Simulation summary

crystal & symmetry & system & method & remark & γ_surf [J/m²] & observed \\
\hline
bcc Ta & - & (110)-oriented surface, 13.9 Å film & LDA & doubtful: it includes the strain energy of another functional's geometry & 2.74 & Ta (bcc, Im-3m): mean surface energy = 2.9 J/m² (value for 0 K) \\
CuPt-ordered GaAlAs2 & R3m & (11-20) surface, 4.1 Å film & PET-OMat-S (machine-learned potential) & - & 0.51 & - \\
Zr2AlN MAX phase & - & (10-10)-oriented surface, 11.3 Å film & PBEsol & doubtful: it includes the strain energy of another functional's geometry & 2.52 & - \\
L10 NiPd & P4/mmm & (110) surface, 5.8 Å film & EAM (force field) & - & 1.64 & - \\
InGaS3 & R32 & (10-10)-oriented surface, 7.4 Å film & PET-MAD-S 1.6 (machine-learned potential) & - & 0.04 & - \\
WTiC2 & R-3m & (10-10)-oriented surface, 3.5 Å film & PBE & - & 2.64 & - \\
CoPdSi2 & P21 & (100)-oriented surface, 13.8 Å film & PW91 & doubtful: it includes the strain energy of another functional's geometry & 0.70 & - \\
SnGeSeTe & R3m & (11-20) surface, 4.2 Å film & PBEsol & - & 0.27 & - \\
ZrOSe & P213 & (001)-oriented surface, 8.7 Å film & PBEsol & - & 1.22 & - \\
La2Rh2Cd & P4/mbm & (100)-oriented surface, 3.8 Å film & PBEsol & - & 1.09 & - \\
fluorite-type CoSi2 & - & (111)-oriented surface, 9.2 Å film & optB86b-vdW & doubtful: it includes the strain energy of another functional's geometry & 1.80 & - \\
HgTe & F-43m & (110)-oriented surface, 14.0 Å film & SevenNet-l3i5 (machine-learned potential) & - & 0.08 & - \\
L21 MnCo2Ge & - & (110)-oriented surface, 8.0 Å film & PBEsol & - & 2.20 & - \\
ZnFeTe2 & P-3m1 & (11-20)-oriented surface, 6.3 Å film & PET-OMat-S (machine-learned potential) & - & 0.38 & - \\
cubic K2SiF6 & Fm-3m & (110) surface, 5.7 Å film & r²SCAN+D4 & doubtful: it includes the strain energy of another functional's geometry & 0.27 & - \\
hexagonal Laves phase HfAl2 & - & (10-10)-oriented surface, 4.5 Å film & r²SCAN+D3(BJ) & - & 2.07 & - \\
Ni2GeSi & P21/m & (010)-oriented surface, 10.1 Å film & PW91 & doubtful: it includes the strain energy of another functional's geometry & 1.59 & - \\
BaCo2As2 & I4/mmm & (101)-oriented surface, 7.4 Å film & PBEsol & - & 1.03 & - \\
rhombohedral Sb & - & (0001)-oriented surface, 14.7 Å film & rSCAN & doubtful: it includes the strain energy of another functional's geometry & 0.11 & - \\
MgZn2S3 & Cm & (010)-oriented surface, 17.2 Å film & LDA & - & 0.68 & - \\
OsRhAl2 & Fm-3m & (110)-oriented surface, 8.4 Å film & PET-OMat-S (machine-learned potential) & - & 2.18 & - \\
GaAl5 & C2/m & (100) surface, 12.1 Å film & MACE-MPA-0 (machine-learned potential) & - & 1.02 & - \\
Cu2InAlO4 & P-3m1 & (11-20)-oriented surface, 7.7 Å film & PBEsol+U & doubtful: it includes the strain energy of another functional's geometry & 1.00 & - \\
CoCu3 & Cmcm & (001)-oriented surface, 7.0 Å film & r²SCAN & doubtful: it includes the strain energy of another functional's geometry & 1.86 & - \\
hcp Ru & P63/mmc & (0001) surface, 4.3 Å film & MACE-MPA-0 (machine-learned potential) & - & 2.47 & - \\
VAlO3 & R-3 & (0001) surface, 13.6 Å film & PET-OMat-S (machine-learned potential) & - & 1.36 & - \\
thortveitite-type Mg2As2O7 & C2/m & (110) surface, 5.2 Å film & r²SCAN & doubtful: it includes the strain energy of another functional's geometry & 0.74 & - \\
TeSe & P4/mmm & (110)-oriented surface, 11.6 Å film & PBE+D4 & - & 0.36 & - \\
TiGeSi & Fdd2 & (100)-oriented surface, 6.1 Å film & PBE & doubtful: it includes the strain energy of another functional's geometry & 1.77 & - \\
MgCdSe2 & P3m1 & (11-20)-oriented surface, 8.6 Å film & PET-OMat-S+D3(BJ) (machine-learned potential) & - & 0.49 & - \\
Zn5S4Te & I-4m2 & (100)-oriented surface, 5.9 Å film & r²SCAN & - & 0.49 & - \\
Sn2Si3C4Ge & P3m1 & (11-20)-oriented surface, 5.2 Å film & PBE & - & 1.11 & - \\